Simulation summary

Within PBE, the (110) surface plane of TaTiRu₂ intermetallic in P4/mmm, tetragonal (film thickness 8.8 Å) is found to have a surface energy γ of 2.25 J m⁻².
B2NP in R3m was studied in PBE, where its calculated bandgap equals 0.31 eV.